compound & symmetry & system & theory & ΔE$_f$ [eV] \\
\hline
CaCu3Ru4O12 & Im-3 & neutral Cu vacancy, Cu-rich & DFT (r2SCAN) & 1.25 \\
Ca1 Cu1 F1 Se1 & P4/nmm & neutral Va$_{Cu}$, Cu-rich conditions & DFT (r2SCAN) & 0.06 \\
BaPdGe & P213 & neutral Ba vacancy, Ba-rich & DFT (r2SCAN) & 3.32 \\
BiSbS3 & Pnma & neutral Sb vacancy, Sb-rich & r2SCAN+rVV10 & 2.64 \\